When VMo2Si3C6 (space group P3m1, No. 156) (+1% [1-100] uniaxial strain) is calculated with GGA-PBEsol, the cell volume per atom is 11.2 Å3/atom.